Computed values

With DFT (r2SCAN), we obtain for the Σ27 (552)[1-10] symmetric tilt grain boundary in bcc Mo (remark: not checked against measurements) a work of separation per unit area of 4.24 J m-2. Calculations on an asymmetric Σ3 (22-1)//(001) tilt boundary about [1-10] in BCC Ta with DFT (PBEsol) (remark: not checked against measurements) yield a work of separation per unit area of 4.76 J m-2. Calculations on the metal-to-metal interface of fcc Rh(111) with an interfacial N dose of 12.4 × 10¹⁴ at/cm² (bottom layer first, close-packed rows kept parallel, leads in twinned orientation) with DFT (r2SCAN) (remark: this method missed its lab check; an idealized interface; it has moments that may be an artifact) yield an interface-stack work of separation, weakest plane of 1.98 J m-2. Calculations on the Σ5 (210)[001] symmetric tilt grain boundary in fcc Al with DFT (r2SCAN) (remark: not checked against measurements) yield a work of separation per unit area of 1.67 J m-2. With DFT (PBEsol), we obtain for CsCl-type RuAl with a Σ33 (225)[1-10] symmetric tilt grain boundary (remark: not checked against measurements; a lower structure may exist) a work of separation per unit area of 4.70 J m-2. Calculations on the Σ55 (9-52)[11-2] symmetric tilt grain boundary in fcc Cu with RPBE (remark: not checked against measurements; may depend on the cell's size) yield a work of separation per unit area of 2.07 J m-2. With RPBE, we obtain for the bcc W(110) / 12.3 F atoms per nm² / bcc W(110) junction (listed from the bottom up, close-packed rows parallel) (remark: the same calculation in r2SCAN missed its lab check; an idealized interface; the parted faces rebuild) an interface-stack work of separation, weakest plane of 0.65 J m-2. Calculations on the Σ99 (771)/[1-10] symmetrical tilt grain boundary in face-centered cubic iridium with DFT (r2SCAN) (remark: not checked against measurements; the cut leaves faces that lie above the crystal's plain ones) yield a work of separation per unit area of 5.19 J m-2. With DFT (PBEsol), we obtain for FeB-structured TiSi(010) on both sides of 3.1 O atoms per square nanometre (listed in order from bottom to top, close-packed rows aligned in plane) (remark: the same calculation in r2SCAN missed its lab check; an idealized interface; the parted faces rebuild; a lower structure may exist) an interface-stack work of separation, weakest plane of 3.08 J m-2. With DFT (PBEsol), we obtain for the Σ17 [1-10] symmetric tilt boundary with (223) boundary planes in CsCl-type NiAl (remark: not checked against measurements; the cut leaves faces that lie above the crystal's plain ones; may depend on the cell's size) a work of separation per unit area of 3.79 J m-2. Calculations on the (332)[1-10] symmetric tilt grain boundary in θ-CuAl2 with DFT (r2SCAN) (remark: not checked against measurements) yield a work of separation per unit area of 2.38 J m-2. Calculations on the Σ9 (221)[1-10] symmetric tilt grain boundary in diamond-cubic Si with hybrid DFT (HSE06) (remark: not checked against measurements) yield a work of separation per unit area of 3.41 J m-2. With RPBE, we obtain for the (31-44) twin boundary in hcp Ru (remark: not checked against measurements) a work of separation per unit area of 3.83 J m-2. Calculations on the Σ17 (223) symmetric grain boundary with tilt axis [1-10] in fcc-Au with DFT (r2SCAN) (remark: not checked against measurements; the work of separation may be too high) yield a work of separation per unit area of 1.62 J m-2. Calculations on (10-12)[1-210] STGB in hcp Re with RPBE (remark: not checked against measurements) yield a work of separation per unit area of 5.63 J m-2. Calculations on CsCl-type IrAl with a Σ33 (441)[1-10] symmetric tilt grain boundary with RPBE (remark: not checked against measurements) yield a work of separation per unit area of 2.52 J m-2. With DFT (r2SCAN), we obtain for the (211) twin boundary in C11b WSi2 (remark: not checked against measurements) a work of separation per unit area of 3.33 J m-2. With DFT (r2SCAN), we obtain for the (201)[010] symmetrical tilt grain boundary in the β phase of tin (remark: not checked against measurements; r2SCAN puts another bulk phase lower; a lower structure may exist; the work of separation may be too high; the cut leaves faces that lie above the crystal's plain ones; may depend on the cell's size; the boundary is a wide layer) a work of separation per unit area of 0.89 J m-2. Calculations on the interface between two C40 VSi2(0001) slabs with 7 interfacial F atoms per nm² (listed in order from bottom to top, close-packed rows aligned in plane) with DFT (r2SCAN) (remark: this method missed its lab check; an idealized interface; a lower structure may exist) yield an interface-stack work of separation, weakest plane of 1.52 J m-2.